HSE06 gives double perovskite TaLa2NaO6 (-1.5% biaxial strain in (001), no Poisson relaxation) a computed smallest direct gap of 5.902 eV, a ΔE vs. the undeformed cell of 6.197 meV/atom and a ⟨σ∥⟩ (tension positive) of -4.501 GPa. r²SCAN predicts that tetragonal Pb2SeS in P4/mmm ((001)-plane biaxial strain: +0.75%) has an out-of-plane strain ε⊥ for the (001) orientation of -0.181 %. r²SCAN+rVV10 gives monoclinic V6Hf2SiGe3 in C2 (remark: doubtful: it includes the strain energy of another functional's geometry) a formation energy per atom of -0.3 eV per atom. PBEsol predicts that trigonal Al3GaAsSb3 in P3m1 ((10-10)-plane biaxial strain: -1%) (remark: doubtful: the k-mesh, or the interpolation on it, may be too coarse) has a DOS within ~0.2 eV of EF of 0.036 states/eV per atom.